Simulation summary

At the transition-state theory on rev-vdW-DF2//r²SCAN+rVV10 (no better than guessing on published processes) level, the initial uptake of tricarbonyl(trimethylenemethane)ruthenium after the inhibitor (dimethylamino)trimethylsilane (100 Pa; a full layer wherever it stays) on bare Ru(0001) versus amorphous Si3N4 with 4.3 F and 4.3 NH per nm² (precursor at 10 Pa) (remark: this method missed its lab check on sticking probabilities; first steps on ideal surfaces, not a film's selectivity; one patch of a glass that a learned potential made; the limits are for a further step that takes 1 s or no time; the slab has a lower form; this approach missed its lab check on selectivity; uptake on Ru(0001) is rough; uptake on fluorinated Si3N4 may be too low) shows a lower limit of log10 of the uptake rate on Ru(0001) over that on fluorinated Si3N4 (250 °C) of -3.1, a lower limit of log10 of the uptake rate on Ru(0001) over that on fluorinated Si3N4 (350 °C) of -2.7, a upper limit of log10 of the uptake rate on Ru(0001) over that on fluorinated Si3N4 (250 °C) of -0.2 and a upper limit of log10 of the uptake rate on Ru(0001) over that on fluorinated Si3N4 (350 °C) of 0.5.